[DFT (PBEsol)] Al4Au2YSi (No. 129), In dopant on an Au site (5-fold site), 1 out of 8: energy of substitution = 2.56 eV
[r2SCAN meta-GGA] Ru3Ta2La(110) surface (No. 123), film 8.9 angstroms in thickness: WF = 3.69 eV